DFT results

An inhibitor layer of phenylphosphonic acid (bound by PhPO3H2 → PC6H6O3* + ½ H2) on bare tungsten(110) (surface cell area 1.48 nm², 0.7 molecules nm⁻²) was studied in r²SCAN+rVV10, where its mean O-W bond length to the surface equals 2.07 Å, its mean P-W bond length to the surface equals 3.07 Å, its mean C-W bond length to the surface equals 2.44 Å, its mean Bader charge of the largest adsorbed fragment of a molecule equals -1.95 e and its dipole moment change per cell with respect to the uninhibited surface (positive end outward = positive) equals 0.66 e Å.
Within r²SCAN+rVV10//rev-vdW-DF2, Si2Cl6* decomposition to SiCl2SiCl3* + Cl* over Ni/Si-terminated NiSi(111) with 2.6 atoms/nm² of predeposited silicon (1.16 nm² surface supercell) (remark: not checked against measurements) is found to have a ΔE_rxn (species adsorbed separately) of -1.03 eV.
Within r²SCAN, an O atom (bonded to 1 In, 1 Ga and 1 Zn; 2.97 Å from the defect) at an O vacancy holding one H (charge +1; as H on metal; the missing O was bonded to 1 In, 1 Ga and 2 Zn; nearest metals Zn at 2.0 Å, Zn at 2.0 Å, In at 2.2 Å, Ga at 2.5 Å and Zn at 3.4 Å) in amorphous 1:1:2 indium-gallium-zinc oxide (remark: not checked against measurements; a learned potential made the glass; without the cell's charged background, about 0.2 eV higher per unit of positive charge; with the core hole its sign may differ) is found to have an initial-state O 1s core-level binding energy shift relative to the O average in the defect-free film of 0.37 eV and an initial-state ΔBE(O 1s) vs. the same atom without the defect of 0.22 eV.
Within r²SCAN on r²SCAN+rVV10 geometries, a surface Ru atom (bonded to 6 Al and 4 Ru, and to N of the adsorbate; level with the adsorbate-free surface's top heavy atom; one of 2 alike) beside reacted NF3 (split into N (on Al and Ru) and 3 × F (on Al and Ru)) on clean RuAl(110) surface (coverage = 1.00/nm2) (remark: other products may be lower) is found to have a Q_Bader of Ru (ground state) of -1.07 e and a Q_Bader of Ru (final state, incl. core-hole charge) of -1.07 e.
An Ar interstitial defect in HZO (Pc) (ordered phase of the alloy, lowest-energy point on the hopping path) was studied in GGA-PBEsol (remark: depends on the cell's size; a rival form or path lies close; not checked against measurements), where its relaxation volume ΔV_rel of the 0 charge state equals 17.8 Å³.
a free-standing (111) film of 5 cation layers cut from non-polar orthorhombic (Pbcn) HfO2 (indexed on a 4.9 × 5.7 × 5.2 Å cell, at +3% biaxial strain, bare) was studied in r²SCAN+rVV10 (remark: not checked against measurements), where its mean d(M–O_2c) at the surface equals 1.98 Å, its average Bader charge on surface O atoms bonded to 2 cations equals -1.25 e, its mean d(M–O_3c) at the surface equals 2.15 Å and its average Bader charge on surface O atoms bonded to 3 cations equals -1.36 e.
Within r²SCAN molecular dynamics, the recoil ejection of N from the surface of clean HfN(100) (N knocked outward at 0° to the surface normal, no atom higher, 5 N-Hf bonds to the substrate, 0.82 nm² supercell at 0 K) (remark: not checked against measurements) is found to have a minimum recoil energy for ejection of 8.93 eV and an Eth(recoil)/E_removal(frozen atoms) of 1.05.
Within harmonic transition-state theory on rev-vdW-DF2, bond scission in SiBr2I* yielding SiBrI* + Br* on hexagonal MoSi2(10-11) terminated by Si atoms (remark: this method missed its lab check on barriers; the surface itself rearranges) is found to have a log10 k_fwd (s⁻¹) at 200 °C of 9.4, a log10 k_fwd (s⁻¹) at 300 °C of 10.0, a log10 k_fwd (s⁻¹) at 400 °C of 10.4 and a log10 of the reverse rate constant in s⁻¹ at 300 °C, per site at unit coverages of 2.8.
the reaction Zr(CH3)(Cp)* → Zr(Cp)* + CH3* on Si-terminated ZrSi2(021) (axes c < a < b) was studied in harmonic transition-state theory on RPBE//rev-vdW-DF2, where its log10 k_fwd (s⁻¹) at 200 °C equals 11.7, its log10 k_fwd (s⁻¹) at 300 °C equals 12.0, its log10 k_fwd (s⁻¹) at 400 °C equals 12.1 and its log10 of the reverse rate constant in s⁻¹ at 300 °C, per site at unit coverages equals 1.0.
Within ωB97M-V without VV10//ωB97X-D3(BJ), gaseous ZnCl2(py) (name: dichloro(pyridine)zinc) is found to have an electric dipole moment of 8.40 D.
the gas-phase reaction MgCl(NH2) → MgCl + NH2 was studied in CCSD(T)//PBE0-D3(BJ) (remark: not checked against measurements), where its ΔH_diss(298 K) of the bond equals 347.6 kJ/mol.
Within GGA-PBEsol, the Σ37 (750)[001] symmetric tilt grain boundary in bcc Ta (remark: the same calculation in r2SCAN missed its lab check) is found to have an EGB of 1.141 J/m^2.
the gas-phase reaction BCl2(NHtBu) → BCl2(NH2) + Me2C=CH2 was studied in r²SCAN-D4//PBE0-D3(BJ) (remark: not checked against measurements), where its single-step enthalpy barrier at 298 K equals 269.6 kJ/mol.
a van der Waals heterostructure of monolayer MoS2 on polar monolayer Al2Se3 (α-In2Se3 structure) (√3×√3 polar layer rotated 30° and strained to the 2×2 MoS2 lattice, octahedrally coordinated side toward the overlayer, polarization away from it) was studied in HSE06 on r²SCAN+rVV10 geometries (remark: not checked against measurements), where its valence band maximum relative to the vacuum above (at Γ in the supercell's folded zone) equals -6.370 eV, its proportion of the valence-band-edge state localised in layer 1 from the bottom equals 4 %, its proportion of the valence-band-edge state localised in layer 2 from the bottom equals 96 %, its conduction band minimum relative to the vacuum above (at M in the supercell's folded zone) equals -4.739 eV, its proportion of the conduction-band-edge state localised in layer 1 from the bottom equals 99 % and its proportion of the conduction-band-edge state localised in layer 2 from the bottom equals 1 %.
Within r²SCAN+rVV10, the reaction O-H* + Ta(NtBu)(NEt2)3 → O-Ta(NtBu)(NEt2)2* + HNEt2 (first ligand exchange) on hexagonal La2O3(0001) hydroxylated to 10.0 OH/nm² (surface cell area 1.20 nm²) (remark: crowded by its periodic images) is found to have a difference in zero-point energy between the transition state and the adsorbed state of -0.08 eV and a ZPE correction to the apparent activation barrier, measured from the separated reactants of -0.07 eV.
A suspended (0001)-oriented film, 4.1 nm in thickness, of osmium (P6_3/mmc) (at 300 K, for charge transport in the [1-100] direction in a slab of 19 atomic planes) was studied in r²SCAN (remark: not checked against measurements; a lower magnetic state may have been missed), where its ballistic electrical conductance per unit transverse length equals 62.4 G₀/nm, its ballistic conductance normalised to cross-sectional area equals 1.18 ×10¹⁵ S/m², its ballistic conductance per area normalized to the bulk value equals 1.05 and its conductivity ratio σ/σ_bulk assuming equal, constant relaxation times equals 0.978.
Al(CH3)Cl_ad → Al(CH3)_ad + Cl_ad on Al-terminated γ-TiAl (110) was studied in r²SCAN+rVV10//rev-vdW-DF2 (remark: the same calculation in rev-vdW-DF2 missed its lab check; the slab's lower magnetic state isn't used), where its activation barrier relative to the adsorbed reactant equals 0.19 eV.
Within CCSD(T)//ωB97X-D3(BJ), the reaction SeBr3(g) + e⁻ → SeBr2(g) + Br⁻(g) (remark: not checked against measurements) is found to have a thermochemical onset at 0 K of -2.69 eV.
NiAl(110) slab, Al/Ni-terminated, with adsorbed atomic F was studied in r²SCAN+rVV10//rev-vdW-DF2 (remark: the same calculation in rev-vdW-DF2 missed its lab check), where its Ead (negative = bound) equals -4.67 eV and its formation energy with HF(g) and H2(g) as reference states equals -1.00 eV.
The reaction O-SiMe(OMe)2* + H2O → O-SiMe(OH)(OMe)* + MeOH (co-reactant's ligand exchange; following O-H* + SiMe(OMe)3 → O-SiMe(OMe)2* + MeOH; the grafted Si is bonded to one O of the surface) on amorphous SiO2 with 4.1 OH per nm² (1.45 nm² cell) was studied in transition-state theory on rev-vdW-DF2//r²SCAN+rVV10 (remark: r2SCAN+rVV10 missed its lab check on barriers; one patch of a glass that a learned potential made), where its log10(k/s⁻¹) from the adsorbed state at 300 °C equals 2.2 and its log10(k/s⁻¹) from the adsorbed state at 400 °C equals 3.5.
Within GGA-PBEsol, the ledge along [1-11] on the (110)-oriented surface of niobium metal (Im-3m) (Nb atom coordinated by 12 atoms within 3.41 Å, non-reconstructed (6 5 -1) vicinal with single-height steps separating terraces of width 14.8 Å) is found to have an outward relaxation perpendicular to the vicinal surface relative to the bulk-terminated position of 0.05 Å, a mean signed deviation of bond lengths from their bulk values of 0.1 % and an occupied d-band center relative to the Fermi level of -1.56 eV.
The band of the bend of SiH bonded to two Cl and Ge (the lower in wavenumber of 2 such; one mode per cell) at the reacting site after the step SiH2Cl2(g) → SiHCl2* + H* (at two bonded surface atoms (bare Ge and bare Ge)) on otherwise H-covered Si(110) (1.3 nm² cell) was studied in GGA-PBEsol (remark: not checked against measurements; the product may have lower forms), where its IR intensity per cell with the field normal to the surface equals 57 km/mol.
Within RPBE//rev-vdW-DF2, the reaction 8/3 Ti(CH3)Cl3(g) + 10/3 Al(CH3)3(g) → TiAl2(s) + 5/3 TiCl4(g) + 4/3 Al(CH3)2Cl(g) + 10 CH3(g) (remark: this method missed its lab check, putting depositions too far uphill) is found to have a ΔE_elec of reaction of 15.51 eV, a free energy change of the reaction at 200 °C, 1 bar of each gas of 10.43 eV, a free energy change of the reaction at 300 °C, 1 bar of each gas of 9.54 eV and a free energy change of the reaction at 400 °C, 1 bar of each gas of 8.66 eV.
The reaction Si-N + HCl → Si-Cl + H-N of one molecule with one Si-N bond in amorphous SiOCN with 11 at.% H (Si40O40N18C10H14 model) (one scissile bond (1.75 Å) chosen for a low-lying product state, attacked Si centre bound to 2 O and 2 N, leaving-group N bound to 3 Si at 125° and 126° to the scissile bond) was studied in transition-state theory on r²SCAN+rVV10 (remark: not checked against measurements; the glass is a bond-switching model; the highest of 2 saddles; rough, as the saddle's unstable mode wasn't resolved; no tunnelling or back reaction), where its log10(A/s⁻¹) at 900 °C (ZPE term included in A) equals 10.6.
Ordered Zn-for-Al substitution (1 per 8 Al sites) in aluminum nitride (P6_3mc) (B4 parent lattice, cell formula Al7ZnN8, cell symmetry P3m1, total charge 0, tensile axis [0001], uniaxial stress conditions) was studied in r²SCAN, where its length of the most stretched Al–N bond at 12.5% tensile strain equals 2.167 Å, its length of the most stretched Al–N bond at 15% tensile strain equals 2.342 Å, its length of the most stretched Al–N bond at 15.6% tensile strain equals 2.415 Å and its length of the most stretched Al–N bond at 15.9% tensile strain equals 2.539 Å.
The reaction N-H* + N-SiH2(NHtBu)* → (N)2SiH2* + tBuNH2 (later ligand exchange; following N-H* + SiH2(NHtBu)2 → N-SiH2(NHtBu)* + tBuNH2; the grafted Si is bonded to one NH of the surface) on β-Si3N4(0001), surface coverage 6.0 NH2 nm⁻² and 6.0 NH nm⁻² (surface cell area 1.50 nm²) was studied in rev-vdW-DF2//r²SCAN+rVV10 (remark: not checked against measurements), where its ΔE to the non-interacting products (reaction energy) equals 0.62 eV, its reaction energy to the adsorbed products, before desorption equals 0.36 eV and its E_des (product) equals 0.26 eV.
the reaction CH2CHCCH* + O* → CHCHCCH* + OH* on Ir(211) was studied in r²SCAN+rVV10//rev-vdW-DF2 (remark: the same calculation in rev-vdW-DF2 missed its lab check), where its activation barrier from reactants adsorbed at infinite separation equals 1.71 eV.
Within LDA, the antipolar Pbca phase of HfO2 with 6.25% Si substitution on the cation sublattice (in-plane lattice fixed to the polar phase's (111) plane at -2% biaxial strain, most stable orientation of this phase, one Hf30Si2O64 special quasirandom structure) (remark: not checked against measurements) is found to have a minimum pseudocubic lattice parameter of 4.906 Å, a second-longest pseudocubic lattice parameter of 4.952 Å and a pseudocubic long-axis length of 5.117 Å.
A substitutional Mn impurity at the Ga site in wurtzite gallium(III) nitride (P6_3mc) (net spin moment: 3 μB for charge +1, 4 μB for charge 0) was studied in HSE (remark: such values missed their lab check), where its photoluminescence linewidth at 0 K for recombination of a conduction-band electron with the defect in charge state +1 equals 0.49 eV.
wurtzite AlN alloyed with Mg and Ta at 16.7% and 8.33% of the cation sites, respectively ((0001)-oriented film at +2% epitaxial strain, biaxial, one Al36Mg8Ta4N48 special quasirandom structure, uniform switching through the hexagonal layered (h-BN-type) phase) was studied in r²SCAN+rVV10 (remark: not checked against measurements), where its ferroelectric switching barrier equals 181.0 meV per formula unit, its relative energy of the reversed state (initial state = 0, dopants not redistributed) equals 6.4 meV per formula unit and its half the switched polarization along c equals 116.6 μC cm⁻².
Within ωB97M(2)//PBE0-D3(BJ), the gas-phase reaction SiCl3(OPh) → SiCl3 + OPh (remark: not checked against measurements) is found to have a ΔH_diss(298 K) of the bond of 418.0 kJ/mol.
An O atom (bonded to 1 In and 3 Zn; 3.72 Å from the defect) at interstitial H (charge -1; as a hydroxyl; nearest metals Ga at 2.3 Å, Zn at 2.5 Å, Zn at 2.5 Å, Zn at 2.5 Å and Ga at 2.6 Å) in amorphous 4:2:3 indium-gallium-zinc oxide was studied in HSE06 on r²SCAN geometries (remark: such values missed their lab check; a learned potential made the glass; it may ionize in a larger cell; metals trap two of the electrons, and in HSE06 such forms are almost never as stable as charge +1), where its ¹⁷O QCC (C_Q) equals -2.45 MHz.